Computed values

the reaction MoF6* → MoF5* + F* on Si-terminated tetragonal MoSi2(112) precovered with 16.9 Si per nm², 1.24 nm² cell
functional: optB88-vdW//rev-vdW-DF2
remark: the same calculation in rev-vdW-DF2 missed its lab check on clean surfaces' barriers; the surface itself rearranges; the layer rearranges into a lower form than its reference; an adsorbed state may be short-lived; a ligand has nearly left the adsorbed molecule; the layer has a lower arrangement that the search missed; counts from the reactant's rearranged layer; only an estimate, as no saddle converged; further bonds break past the saddle
reverse activation barrier from the separately adsorbed products: 0.66 eV

RuF* → Ru* + F* on O-precovered Ru(0001) (11.8 O/nm²), slab cell with a surface area of 1.02 nm²
functional: optB88-vdW//rev-vdW-DF2
remark: the same calculation in rev-vdW-DF2 missed its lab check on clean surfaces' barriers; the products may have a lower form, or attract; the top lies below the separated reactants or products
reverse activation barrier from the separately adsorbed products: -0.16 eV

the reaction H2* → 2 H* on Rh(111) precovered with 3.0 CH2CHCH2 per nm², 1.01 nm² cell
functional: r2SCAN+rVV10//rev-vdW-DF2
remark: the same calculation in rev-vdW-DF2 missed its lab check on clean surfaces' barriers; the slab's lower magnetic state isn't used
reverse activation barrier from the separately adsorbed products: 0.75 eV
ETS relative to the gas-phase reactant: -0.50 eV
transition-state energy relative to that on the clean surface, both referenced to the gas phase: 0.14 eV

the reaction Si2H6* → 2 SiH3* on Mo(110) precovered with 8.9 Cl per nm², 1.12 nm² cell
functional: r2SCAN+rVV10//rev-vdW-DF2
remark: the same calculation in rev-vdW-DF2 missed its lab check on clean surfaces' barriers; the layer rearranges into a higher form than its reference, and a lower one may exist; only an estimate, as no saddle converged
reverse activation barrier from the separately adsorbed products: 1.01 eV
ETS relative to the gas-phase reactant: 0.86 eV

SiH2(ad) → SiH(ad) + H(ad) on Co/Si-terminated CoSi(100) precovered with 12.8 × 10¹⁴ Si atoms/cm², slab cell with a surface area of 1.17 nm²
functional: r2SCAN+rVV10//rev-vdW-DF2
remark: the same calculation in rev-vdW-DF2 missed its lab check on clean surfaces' barriers; the surface itself rearranges; the layer rearranges into a higher form than its reference, and a lower one may exist; the slab's lower magnetic state isn't used
reverse activation barrier from the separately adsorbed products: 0.66 eV

dissociation of adsorbed C2H4 into adsorbed CH2CH and H on C-precovered Ir(111) (3.9 C atoms per nm²), slab cell with a surface area of 1.03 nm²
functional: r2SCAN+rVV10//rev-vdW-DF2
remark: the same calculation in rev-vdW-DF2 missed its lab check on clean surfaces' barriers; the layer rearranges into a lower form than its reference; the search may have missed a lower arrangement of the layer
reverse activation barrier from the separately adsorbed products: 0.38 eV

the reaction Al(acac)* → Al* + acac* on Al-terminated θ-CuAl2(001) precovered with 10.9 O per nm², 1.46 nm² cell, acac: acetylacetonate
functional: optB88-vdW//rev-vdW-DF2
remark: the same calculation in rev-vdW-DF2 missed its lab check on clean surfaces' barriers; the surface itself rearranges; the layer has a lower arrangement that the search missed; the saddle has no imaginary mode on a rigid slab; counts from the reactant's rearranged layer; the top may be too high, as its layer is in a higher form than the reactant's; may include a further rebuilding of the surface; the barrier may be too low, as DFT didn't follow the whole path
reverse activation barrier from the separately adsorbed products: 2.77 eV

reaction Si2H6* → 2 SiH3* on Si-terminated CoSi2(111) precovered with 1.8 PF3 per nm², slab cell with a surface area of 1.12 nm²
functional: RPBE//rev-vdW-DF2
reverse activation barrier from the separately adsorbed products: 2.23 eV
ETS relative to the gas-phase reactant: 1.35 eV
transition-state energy relative to that on the clean surface, both referenced to the gas phase: 0.18 eV